{"compound": "ordered FeTe0.5Se0.5S", "space_group": "Pm, monoclinic", "system": "at p = 4 GPa", "method": "PBEsol", "density of states N(E) averaged over approximately E_F ± 0.2 eV [states/eV per atom]": 0.179}
{"compound": "TaPdCuIn", "space_group": "F-43m, cubic", "method": "LDA (VWN)", "density of states N(E) averaged over approximately E_F ± 0.2 eV [states/eV per atom]": 0.500, "mean Fermi speed [10⁵ m/s]": 4.348}
{"compound": "PdAuAg2In6", "space_group": "P2, monoclinic", "system": "using the PdAuAg2Sn6 cell parameters", "method": "SCAN+rVV10", "density of states N(E) averaged over approximately E_F ± 0.2 eV [states/eV per atom]": 0.385}
{"compound": "CuBiS", "space_group": "P1", "method": "TM", "density of states N(E) averaged over approximately E_F ± 0.2 eV [states/eV per atom]": 0.156}
{"compound": "GeSi7C2", "space_group": "R3m", "system": "-1.5% biaxial strain in the (11-20) plane", "method": "r2SCAN", "density of states N(E) averaged over approximately E_F ± 0.2 eV [states/eV per atom]": 0.064, "total energy per atom referenced to zero strain [meV/atom]": 6.416, "avg. in-plane stress (+ = tension) [GPa]": -4.143}
{"compound": "CaCoIn2", "space_group": "Cmcm, orthorhombic", "system": "using the CaIrIn2 cell parameters", "method": "optPBE-vdW", "density of states N(E) averaged over approximately E_F ± 0.2 eV [states/eV per atom]": 0.805}
{"compound": "HfZn3Ga3", "space_group": "R-3m", "method": "r2SCAN", "density of states N(E) averaged over approximately E_F ± 0.2 eV [states/eV per atom]": 0.254}
{"compound": "fluorite-type PtSn2", "method": "r2SCAN", "density of states N(E) averaged over approximately E_F ± 0.2 eV [states/eV per atom]": 0.317, "mean Fermi speed [10⁵ m/s]": 9.340}
{"compound": "ordered Sn0.4Si0.2Ge0.4", "space_group": "Cm, monoclinic", "method": "PBEsol", "density of states N(E) averaged over approximately E_F ± 0.2 eV [states/eV per atom]": 0.069}
{"compound": "Co3AgCu4", "space_group": "P2/m", "method": "mBEEF", "density of states N(E) averaged over approximately E_F ± 0.2 eV [states/eV per atom]": 0.497, "DOS spin polarization near E_F [%]": -45.12, "maximum site-projected spin moment [Bohr magnetons]": 1.890}
{"compound": "Mg3Pd4In2", "space_group": "P-3m1, trigonal", "method": "MVS", "density of states N(E) averaged over approximately E_F ± 0.2 eV [states/eV per atom]": 0.337}
{"compound": "Nb4P5", "space_group": "I4/m, tetragonal", "system": "ε_biax = +0.5% in the (001) plane", "method": "GAM", "density of states N(E) averaged over approximately E_F ± 0.2 eV [states/eV per atom]": 0.485}
{"compound": "Co4Ru5", "space_group": "I4/mmm, tetragonal", "system": "+2% strain applied along the [110] axis", "method": "vdW-DF-cx", "density of states N(E) averaged over approximately E_F ± 0.2 eV [states/eV per atom]": 1.267}
{"compound": "TiNb4", "space_group": "I4/m, tetragonal", "system": "at p = 3 GPa", "method": "r2SCAN", "density of states N(E) averaged over approximately E_F ± 0.2 eV [states/eV per atom]": 1.465}
{"compound": "NiBiNO", "space_group": "P4/nmm", "system": "at 6 GPa", "method": "r2SCAN", "density of states N(E) averaged over approximately E_F ± 0.2 eV [states/eV per atom]": 0.211}
{"compound": "VTe2", "space_group": "R3m, rhombohedral", "system": "at p = 1.5 GPa", "method": "LDA (VWN)", "remark": "doubtful: differences from other cells or methods may come from unequal k-meshes, smearings or other settings", "density of states N(E) averaged over approximately E_F ± 0.2 eV [states/eV per atom]": 0.860, "DOS spin polarization near E_F [%]": -18.19, "maximum site-projected spin moment [Bohr magnetons]": 0.505}